Calculated properties

We ran r2SCAN on the neutral point defect Oᵢ in trigonal CrLiCs₂I₆ (P3̄m1, no. 164) (30-atom cell) and found that its maximum host-atom displacement is 0.074 angstrom.
When the neutral point defect V_In (next to 1 Au, 3 Pd and 6 Sn) in trigonal Sn₃In₃Au₃Pd (P3m1, no. 156) (30-atom cell, from the pure elements) is calculated with r2SCAN, the E_f is 1.3 eV.